Simulation summary

Formula & Space group & System & Theory & Remark & Result \\
\hline
GaAl3P4 & P-43m & interstitial Mn, an ordered alloy & DFT (r2SCAN) & a lower state may be missing & unpaired-spin count for q = +2 5; unpaired-spin count for q = +1 4; unpaired-spin count for q = 0 3; μ_Mn in the PAW sphere at defect charge state q = +2 3.97 μB; μ_Mn in the PAW sphere at defect charge state q = +1 3.56 μB; μ_Mn in the PAW sphere at defect charge state q = 0 3.18 μB \\
1T-HfS2 & P-3m1 & interstitial Pd & r2SCAN+rVV10 & the spin is unsure; a lower state may be missing & unpaired-spin count for q = +1 1; unpaired-spin count for q = 0 0.0; μ_Pd in the PAW sphere at defect charge state q = +1 0.52 μB \\